Within r2SCAN+rVV10, the removal of one surface atom as AlBr3(g) on initially bare Al(110), after adsorbing 8.9 Br per nm² (0.90 nm² cell) (remark: not checked against measurements; a rebuilt layer, which a real surface needn't reach; an upper bound) is found to have a removal energy (at the easiest site found, with any ligands taken from the surface) of 1.28 eV.
The removal of one surface atom as Ru(g) on O-covered Ru(10-10) at a coverage of 6.5 O atoms/nm², starting from the clean surface (0.92 nm² surface cell) was studied in r2SCAN+rVV10 (remark: not checked against measurements; an upper bound; r2SCAN+rVV10's magnetism here may be an artefact), where its removal energy (at the easiest site found, with any ligands taken from the surface) equals 7.98 eV.
The removal of one surface atom as Ir(g) on initially bare Ir(111), after adsorbing 1.3 S per nm² (0.76 nm² cell) was studied in r2SCAN+rVV10 (remark: not checked against measurements; an upper bound), where its removal energy (at the easiest site found, with any ligands taken from the surface) equals 9.75 eV.
The removal of one surface atom as SiBr2(g) on Si(100)-(2×1), with one H on each dimer atom, after replacing 1.7 H per nm² by Br (1.18 nm² cell) was studied in HSE06//r2SCAN+rVV10 (remark: not checked against measurements; an upper bound), where its removal energy (at the easiest site found, with any ligands taken from the surface) equals 5.76 eV.